DFT results

r²SCAN predicts that Au3BaGaS4 [C2/m] has a formation energy from the elements of -0.82 eV/atom. HSEsol gives AlCsFO4P [P3] a formation energy from the elements of -2.87 eV/atom. r²SCAN gives HfRhV6 [P4mm] a formation energy from the elements of -0.19 eV/atom. r²SCAN predicts that CaF12Si2Sr [P2] has a formation energy from the elements of -3.76 eV/atom.